Computed values

We ran r2SCAN+U on CoUTiO6 (space group P312) and found that its calculated band gap is 1.70 eV. When Li3Ni4O8 (space group C2/m) is calculated with r2SCAN+U, the calculated band gap is 0.33 eV. We ran DFT (r2SCAN) on MnFeCoIr (space group F-43m) and found that its calculated band gap is 0.00 eV. We ran DFT (r2SCAN) on LaPd3Al2 (space group P6mm) and found that its calculated band gap is 0.00 eV. We ran hybrid DFT (HSE06) on La2MgSnO6 (space group P21/c) and found that its calculated band gap is 5.78 eV. When InPaO4 (space group C2/c) is calculated with r2SCAN+rVV10, the calculated band gap is 3.42 eV. When LiFeO2 (space group I-42d) is calculated with hybrid DFT (HSE06), the calculated band gap is 4.65 eV. We ran r2SCAN+rVV10 on KZrSe2 (space group R-3m) and found that its calculated band gap is 0.00 eV.